First-principles data

compound & system & theory & remark & result \\
\hline
amorphous mixed oxide of indium, gallium and zinc in the atomic proportions 1:3:2 & O atom (bonded to 3 Ga; 2.98 Å from the defect) at an O vacancy holding one H (charge +1; as H on metal; the missing O was bonded to 2 Ga and 1 Zn; nearest metals Ga at 1.9 Å, Zn at 1.9 Å, Ga at 2.4 Å, Ga at 3.7 Å and Zn at 3.9 Å) & DFT (r2SCAN) & not checked against measurements; a learned potential made the glass; without the cell's charged background, about 0.2 eV higher per unit of positive charge; with the core hole its sign may differ & initial-state O 1s core-level shift (CLS) from the mean O binding energy in the defect-free film 0.54 eV; defect-induced initial-state shift in the O 1s binding energy of the same atom 0.21 eV \\
low-density a-InGaZnO4 (ρ = 5.53 g/cm³) & O atom (bonded to 1 In, 1 Ga and 1 Zn; 2.71 Å from the defect) at an O vacancy holding one H (charge +1; as H on metal; the missing O was bonded to 1 Ga and 2 Zn; nearest metals Zn at 2.1 Å, Ga at 2.2 Å, Zn at 2.5 Å, Zn at 3.3 Å and Ga at 3.8 Å) & DFT (r2SCAN) & not checked against measurements; a learned potential made the glass; includes a lasting rearrangement of the glass; without the cell's charged background, about 0.2 eV higher per unit of positive charge; with the core hole its sign may differ & initial-state O 1s core-level shift (CLS) from the mean O binding energy in the defect-free film -0.11 eV; defect-induced initial-state shift in the O 1s binding energy of the same atom 0.15 eV \\
amorphous mixed oxide of indium, gallium and zinc in the atomic proportions 5:1:6 & O atom (bonded to 2 In and 1 Zn; 3.41 Å from the defect) at interstitial H (charge -1; as a hydroxyl; nearest metals Zn at 2.3 Å, Zn at 2.4 Å, In at 2.7 Å, In at 2.7 Å and In at 3.1 Å) & DFT (r2SCAN) & not checked against measurements; a learned potential made the glass; metals trap two of the electrons, and in HSE06 such forms are almost never as stable as charge +1; includes a lasting rearrangement of the glass; without the cell's charged background, about 0.2 eV higher per unit of positive charge; with the core hole its sign may differ & initial-state O 1s core-level shift (CLS) from the mean O binding energy in the defect-free film -0.10 eV; defect-induced initial-state shift in the O 1s binding energy of the same atom 0.11 eV \\
amorphous In-Ga-Zn oxide (In:Ga:Zn = 4:2:3) & O atom (bonded to 1 In and 2 Ga; 3.58 Å from the defect) at an O vacancy holding two H (charge 0; as two H on metals; the missing O was bonded to 3 In; nearest metals In at 2.0 Å, In at 2.2 Å, In at 2.3 Å, Ga at 3.0 Å and Zn at 3.1 Å) & DFT (r2SCAN) & not checked against measurements; a learned potential made the glass; with the core hole its sign may differ & initial-state O 1s core-level shift (CLS) from the mean O binding energy in the defect-free film 0.26 eV; defect-induced initial-state shift in the O 1s binding energy of the same atom 0.04 eV \\
amorphous In-Ga-Zn oxide (In:Ga:Zn = 1:3:6) & O atom (bonded to 2 Ga and 2 Zn; 3.21 Å from the defect) at an O vacancy (charge +2; the missing O was bonded to 1 In and 2 Zn; nearest metals In at 2.3 Å, Zn at 2.6 Å, Zn at 2.9 Å, Zn at 2.9 Å and Zn at 3.1 Å) & DFT (r2SCAN) & not checked against measurements; a learned potential made the glass; without the cell's charged background, about 0.2 eV higher per unit of positive charge; with the core hole its sign may differ & initial-state O 1s core-level shift (CLS) from the mean O binding energy in the defect-free film 0.74 eV; defect-induced initial-state shift in the O 1s binding energy of the same atom 0.21 eV \\
amorphous mixed oxide of indium, gallium and zinc in the atomic proportions 4:1:1 & O atom (bonded to 3 In and 1 Ga; 3.51 Å from the defect) at an O vacancy (charge +2; the missing O was bonded to 3 In and 1 Zn; nearest metals In at 2.3 Å, In at 2.4 Å, In at 2.4 Å, Zn at 2.7 Å and Ga at 3.6 Å) & DFT (r2SCAN) & not checked against measurements; a learned potential made the glass; includes a lasting rearrangement of the glass; without the cell's charged background, about 0.2 eV higher per unit of positive charge; with the core hole its sign may differ & initial-state O 1s core-level shift (CLS) from the mean O binding energy in the defect-free film 0.21 eV; defect-induced initial-state shift in the O 1s binding energy of the same atom 0.18 eV \\
amorphous mixed oxide of indium, gallium and zinc in the atomic proportions 3:2:1 & O atom (bonded to 2 In and 1 Ga; to 2 In, 1 Ga and 1 Zn without the defect; 2.67 Å from the defect) at an O vacancy (charge 0; the missing O was bonded to 2 In and 1 Zn; nearest metals In at 1.6 Å, In at 2.3 Å, Ga at 2.8 Å, Zn at 2.9 Å and Ga at 3.4 Å) & DFT (r2SCAN) & not checked against measurements; a learned potential made the glass; with the core hole its sign may differ & initial-state O 1s core-level shift (CLS) from the mean O binding energy in the defect-free film -0.28 eV; defect-induced initial-state shift in the O 1s binding energy of the same atom 0.10 eV \\
amorphous mixed oxide of indium, gallium and zinc in the atomic proportions 1:1:4 & O atom (bonded to 1 Ga and 2 Zn; 2.86 Å from the defect) at interstitial H (charge -1; as H on metal; nearest metals Zn at 1.6 Å, Zn at 1.9 Å, Zn at 2.6 Å, Zn at 2.8 Å and Zn at 2.9 Å) & DFT (r2SCAN) & not checked against measurements; a learned potential made the glass; usually not the lowest form at this charge; includes a lasting rearrangement of the glass; without the cell's charged background, about 0.2 eV higher per unit of positive charge; with the core hole its sign may differ & initial-state O 1s core-level shift (CLS) from the mean O binding energy in the defect-free film -0.25 eV; defect-induced initial-state shift in the O 1s binding energy of the same atom -0.10 eV \\
amorphous mixed oxide of indium, gallium and zinc in the atomic proportions 2:1:1 & O atom (bonded to 1 In, 1 Ga and 1 Zn; 2.67 Å from the defect) at interstitial H (charge +1; as a hydroxyl; nearest metals In at 2.6 Å, In at 2.8 Å, In at 2.8 Å, In at 3.0 Å and Ga at 3.1 Å) & DFT (r2SCAN) & not checked against measurements; a learned potential made the glass; without the cell's charged background, about 0.2 eV higher per unit of positive charge; with the core hole its sign may differ & initial-state O 1s core-level shift (CLS) from the mean O binding energy in the defect-free film 0.12 eV; defect-induced initial-state shift in the O 1s binding energy of the same atom 0.10 eV \\
Ga2O3 in the amorphous state & O atom (bonded to 3 Ga; 2.35 Å from the defect) at interstitial H (charge -1; as H on metal; nearest metals Ga at 1.7 Å, Ga at 1.8 Å, Ga at 2.6 Å, Ga at 3.2 Å and Ga at 3.4 Å) & DFT (r2SCAN) & not checked against measurements; a learned potential made the glass; usually not the lowest form at this charge; without the cell's charged background, about 0.2 eV higher per unit of positive charge; with the core hole its sign may differ & initial-state O 1s core-level shift (CLS) from the mean O binding energy in the defect-free film -0.21 eV; defect-induced initial-state shift in the O 1s binding energy of the same atom -0.33 eV \\
amorphous mixed oxide of indium, gallium and zinc in the atomic proportions 2:2:1 & O atom (bonded to 2 Ga and 1 Zn; 2.99 Å from the defect) at interstitial H (charge -1; as H on metal; nearest metals In at 1.8 Å, Ga at 1.9 Å, Zn at 3.3 Å, In at 3.4 Å and In at 3.4 Å) & DFT (r2SCAN) & not checked against measurements; a learned potential made the glass; usually not the lowest form at this charge; includes a lasting rearrangement of the glass; without the cell's charged background, about 0.2 eV higher per unit of positive charge; with the core hole its sign may differ & initial-state O 1s core-level shift (CLS) from the mean O binding energy in the defect-free film -0.15 eV; defect-induced initial-state shift in the O 1s binding energy of the same atom -0.01 eV \\
a-In-Zn-O (cation ratio In:Zn = 1:3) & O atom (bonded to 3 In and 1 Zn; 2.54 Å from the defect) at interstitial H (charge -1; as H on metal; nearest metals Zn at 1.6 Å, Zn at 1.7 Å, In at 2.7 Å, Zn at 2.7 Å and In at 2.8 Å) & DFT (r2SCAN) & not checked against measurements; a learned potential made the glass; usually not the lowest form at this charge; without the cell's charged background, about 0.2 eV higher per unit of positive charge; with the core hole its sign may differ & initial-state O 1s core-level shift (CLS) from the mean O binding energy in the defect-free film 0.34 eV; defect-induced initial-state shift in the O 1s binding energy of the same atom -0.36 eV \\
amorphous In-Ga-Zn oxide (In:Ga:Zn = 2:1:2) & O atom (bonded to 2 In and 2 Zn; 3.07 Å from the defect) at an O vacancy (charge 0; the missing O was bonded to 2 In and 2 Zn; nearest metals Zn at 1.8 Å, In at 1.9 Å, Zn at 2.2 Å, In at 2.5 Å and In at 2.9 Å) & DFT (r2SCAN) & not checked against measurements; a learned potential made the glass; it may ionize in a larger cell; with the core hole its sign may differ & initial-state O 1s core-level shift (CLS) from the mean O binding energy in the defect-free film 0.35 eV; defect-induced initial-state shift in the O 1s binding energy of the same atom 0.23 eV \\
amorphous mixed oxide of indium, gallium and zinc in the atomic proportions 5:1:3 & O atom (bonded to 2 In and 2 Zn; 3.01 Å from the defect) at interstitial H (charge -1; as a hydroxyl; nearest metals Zn at 2.4 Å, Ga at 2.5 Å, In at 2.6 Å, In at 2.7 Å and In at 2.8 Å) & DFT (r2SCAN) & not checked against measurements; a learned potential made the glass; metals trap two of the electrons, and in HSE06 such forms are almost never as stable as charge +1; without the cell's charged background, about 0.2 eV higher per unit of positive charge; with the core hole its sign may differ & initial-state O 1s core-level shift (CLS) from the mean O binding energy in the defect-free film 0.20 eV; defect-induced initial-state shift in the O 1s binding energy of the same atom -0.20 eV \\
a-In-Zn-O (cation ratio In:Zn = 1:2) & O atom (bonded to 2 In and 2 Zn; 3.42 Å from the defect) at interstitial H (charge -1; as a hydroxyl; nearest metals In at 2.6 Å, Zn at 2.7 Å, In at 2.8 Å, Zn at 2.8 Å and Zn at 2.9 Å) & DFT (r2SCAN) & not checked against measurements; a learned potential made the glass; metals trap two of the electrons, and in HSE06 such forms are almost never as stable as charge +1; includes a lasting rearrangement of the glass; without the cell's charged background, about 0.2 eV higher per unit of positive charge; with the core hole its sign may differ & initial-state O 1s core-level shift (CLS) from the mean O binding energy in the defect-free film 0.23 eV; defect-induced initial-state shift in the O 1s binding energy of the same atom 0.00 eV \\
amorphous mixed oxide of indium, gallium and zinc in the atomic proportions 1:2:1 & O atom (bonded to 3 In and 1 Ga; 3.75 Å from the defect) at interstitial H (charge -1; as a hydroxyl; nearest metals Zn at 2.5 Å, Zn at 2.5 Å, Zn at 2.5 Å, Ga at 3.2 Å and Ga at 3.2 Å) & DFT (r2SCAN) & not checked against measurements; a learned potential made the glass; metals trap two of the electrons, and in HSE06 such forms are almost never as stable as charge +1; includes a lasting rearrangement of the glass; without the cell's charged background, about 0.2 eV higher per unit of positive charge; with the core hole its sign may differ & initial-state O 1s core-level shift (CLS) from the mean O binding energy in the defect-free film 0.30 eV; defect-induced initial-state shift in the O 1s binding energy of the same atom -0.02 eV \\
a-In-Zn-O (cation ratio In:Zn = 1:5) & O atom (of a hydroxyl; neighbours Zn at 1.99 Å (which has 4 O), Zn at 2.04 Å (4 O), Zn at 2.10 Å (5 O); H at 0.966 Å; 0.97 Å from the defect) at interstitial H (charge +1; as a hydroxyl; nearest metals Zn at 2.3 Å, Zn at 2.4 Å, Zn at 2.4 Å, Zn at 2.5 Å and Zn at 2.9 Å) & DFT (r2SCAN) & not checked against measurements; a learned potential made the glass; includes a lasting rearrangement of the glass; without the cell's charged background, about 0.2 eV higher per unit of positive charge; with the core hole its sign may differ & initial-state O 1s core-level shift (CLS) from the mean O binding energy in the defect-free film 0.78 eV; defect-induced initial-state shift in the O 1s binding energy of the same atom 1.00 eV \\
a-Ga-Zn-O (cation ratio Ga:Zn = 5:1) & O atom (bonded to 3 Ga; 2.65 Å from the defect) at an O vacancy (charge +2; the missing O was bonded to 3 Ga and 1 Zn; nearest metals Ga at 1.9 Å, Zn at 2.4 Å, Ga at 2.4 Å, Ga at 2.5 Å and Ga at 3.2 Å) & DFT (r2SCAN) & not checked against measurements; a learned potential made the glass; without the cell's charged background, about 0.2 eV higher per unit of positive charge; with the core hole its sign may differ & initial-state O 1s core-level shift (CLS) from the mean O binding energy in the defect-free film 0.72 eV; defect-induced initial-state shift in the O 1s binding energy of the same atom 0.23 eV \\
a-In-Zn-O (cation ratio In:Zn = 2:1) & O atom (bonded to 2 In and 1 Zn; 3.22 Å from the defect) at an O vacancy holding one H (charge -1; as H on metal; the missing O was bonded to 3 In and 1 Zn; nearest metals In at 1.8 Å, In at 2.0 Å, Zn at 2.1 Å, In at 3.2 Å and In at 3.4 Å) & DFT (r2SCAN) & not checked against measurements; a learned potential made the glass; it may ionize in a larger cell; metals trap two of the electrons, and in HSE06 such forms are almost never as stable as charge +1; includes a lasting rearrangement of the glass; without the cell's charged background, about 0.2 eV higher per unit of positive charge; with the core hole its sign may differ & initial-state O 1s core-level shift (CLS) from the mean O binding energy in the defect-free film -0.21 eV; defect-induced initial-state shift in the O 1s binding energy of the same atom 0.14 eV \\
amorphous Ga-Zn oxide (Ga:Zn = 1:1) & O atom (bonded to 2 Ga and 1 Zn; 3.32 Å from the defect) at an O vacancy (charge 0; the missing O was bonded to 1 Ga and 3 Zn; nearest metals Zn at 1.5 Å, Ga at 1.7 Å, Zn at 1.8 Å, Zn at 2.5 Å and Ga at 3.3 Å) & DFT (r2SCAN) & not checked against measurements; a learned potential made the glass; with the core hole its sign may differ & initial-state O 1s core-level shift (CLS) from the mean O binding energy in the defect-free film -0.33 eV; defect-induced initial-state shift in the O 1s binding energy of the same atom -0.05 eV \\
amorphous In-Zn oxide (In:Zn = 5:1) & O atom (bonded to 4 In; 2.52 Å from the defect) at interstitial H (charge -1; as H on metal; nearest metals In at 2.0 Å, In at 2.0 Å, In at 2.7 Å, In at 3.1 Å and In at 3.2 Å) & DFT (r2SCAN) & not checked against measurements; a learned potential made the glass; usually not the lowest form at this charge; includes a lasting rearrangement of the glass; without the cell's charged background, about 0.2 eV higher per unit of positive charge; with the core hole its sign may differ & initial-state O 1s core-level shift (CLS) from the mean O binding energy in the defect-free film 0.21 eV; defect-induced initial-state shift in the O 1s binding energy of the same atom -0.23 eV \\
Pt(111)/a-SiO2/Pt(111) & model's only O atom bonded to one Pt and one Si in the amorphous SiO2 in a stack & PBEsol on r2SCAN geometries & atoms' shifts narrowly missed their lab check; one small model of the interface; the stack has a lower, rebuilt form; the shift's zero is unsure by a few tenths of an eV & initial-state O 1s binding-energy shift (relative to the mean line 3 to 5.5 Å from the metal in the amorphous SiO2) -0.25 eV \\
amorphous mixed oxide of indium, gallium and zinc in the atomic proportions 10:1:1 & O atom (bonded to 3 In and 1 Ga; 3.56 Å from the defect) at an O vacancy (charge +2; the missing O was bonded to 4 In; nearest metals In at 2.1 Å, In at 2.3 Å, In at 2.7 Å, In at 2.9 Å and In at 3.2 Å) & DFT (r2SCAN) & not checked against measurements; a learned potential made the glass; without the cell's charged background, about 0.2 eV higher per unit of positive charge; with the core hole its sign may differ & initial-state O 1s core-level shift (CLS) from the mean O binding energy in the defect-free film 0.28 eV; defect-induced initial-state shift in the O 1s binding energy of the same atom -0.03 eV \\